First-principles data

According to G0W0 from r²SCAN, before the exciton, CsMgAlF6 (space group #74) has a calculated band gap by G0W0, before the exciton of 12.11 eV.

According to r²SCAN+rVV10, PdSiSe3 (space group #65) has a volume of 23.5 Å³/atom.